Crystal	Space group	Theory	Density of electronic states g(E) within roughly 0.4 eV on either side of the Fermi level [states/eV per atom]
Nb (columbium)	P6_3/mmc	PBEsol	0.850